Computed values

DFT (PBEsol) gives tetragonal NaMg2GaO4 (I-42m) a lowest optical phonon at the zone centre (negative if imaginary) of 197.1 cm⁻¹.